First-principles data

* cubic gallium phosphide in F4̄3m, H_i at the 30° Ga-core Shockley partial, Burgers vector 1/6⟨112⟩, line along ⟨110⟩, glide plane (111), core structure: glide set, with its core atoms paired along the line, one defect per 15.4 Å of line: r2SCAN meta-GGA distance from H to its nearest atom (in the bulk, charge +1) 1.42 Å, Löwdin charge of H (in the bulk, charge +1) -0.02 e